| Crystal | Space group | Method | Volume [Å³ per atom] |
|---|---|---|---|
| RhAlLi2O4 | P2/m | r2SCAN | 8.7 |